At the r²SCAN level, Pt6La4CaNaAs6 (P-3m1) shows a bulk modulus of 82 GPa.
According to r2SCAN+rVV10, RaCu2TiS4 (Ama2) has a bulk modulus of 47 GPa.
According to r²SCAN, CuLiO2 (R-3m) has a bulk modulus of 134 GPa.
According to r²SCAN, Mo4K5SbO16 (P-1) has a bulk modulus of 31 GPa.
At the r2SCAN+rVV10 level, Mn3In2Cl8 (C2/m) shows a bulk modulus of 22 GPa.
At the r²SCAN level, Bi2Ga6Rh4Ru4K (P4/mmm) shows a bulk modulus of 66 GPa.
According to r²SCAN, BiY2Sb (P4/mmm) has a bulk modulus of 61 GPa.
According to r²SCAN, skutterudite Ru4LaAs12 has a bulk modulus of 137 GPa.
At the r²SCAN level, Pd6LaNa2KB2 (R3m) shows a bulk modulus of 62 GPa.
According to r²SCAN, MgAc2SiN4 (P21/m) has a bulk modulus of 121 GPa.
According to r²SCAN, Hf13ScAs14 (P63) has a bulk modulus of 132 GPa.
According to r²SCAN, Al4ZnPdAs4 (I-4) has a bulk modulus of 70 GPa.
At the r²SCAN level, Zr2Al3C4 (P63/mmc) shows a bulk modulus of 201 GPa. As measured, Zr2Al3C4 (P63mc) has a bulk modulus of 195 GPa (ceramic).
According to r2SCAN+rVV10, Zn2Ge3As2Te (P-4m2) has a bulk modulus of 66 GPa.
At the r²SCAN level, AlPt8 (P-31m) shows a bulk modulus of 260 GPa.
At the r²SCAN level, GdHO (P4/nmm) shows a bulk modulus of 94 GPa.
At the r²SCAN level, Sc2ZrMoN4 (Pmmn) shows a bulk modulus of 261 GPa.
According to r2SCAN+U, CaTiO3 (R-3) has a bulk modulus of 151 GPa. Measurements on CaTiO3 (perovskite, Pnma) find a bulk modulus of 177 GPa (adiabatic).
According to r²SCAN, Pt6Sn5 (C2/c) has a bulk modulus of 150 GPa.
According to r²SCAN, Sn5Mn8 (Pnma) has a bulk modulus of 64 GPa.
At the r²SCAN level, MgIn14TcO24 (P-1) shows a bulk modulus of 167 GPa.
At the r²SCAN level, CoRe5Zr3 (R-3) shows a bulk modulus of 241 GPa.
At the r²SCAN level, V8TaSn2GdO28 (P-1) shows a bulk modulus of 18 GPa.
According to GGA-PBEsol, Sc2BaSe4 (Cmcm) has a bulk modulus of 60 GPa.